Simulation summary

| crystal | space group | theory | energy of formation [eV/atom] | lab value |
|---|---|---|---|---|
| monoclinic Bi3LaS6 | P2_1/m, monoclinic | r2SCAN+rVV10 | -0.96 | - |
| hexagonal HfB2 | - | r2SCAN+rVV10 | -1.09 | formation enthalpy -335.98 kJ/mol (AlB2 type, 298 K) |
| orthorhombic PbTlAu | Fmmm, orthorhombic | r²SCAN | -0.06 | - |
| AcBiTe | I4/mmm | optB86b-vdW | -1.24 | - |
| TmHg2 | P6/mmm | r²SCAN | -0.44 | - |
| tetragonal ThLiGeAs | P4/nmm, tetragonal | r²SCAN | -0.98 | - |
| monoclinic NaP5 | P2_1/m, monoclinic | r2SCAN+rVV10 | -0.20 | - |
| KCa3N | P63/mmc | r2SCAN+rVV10 | -0.39 | - |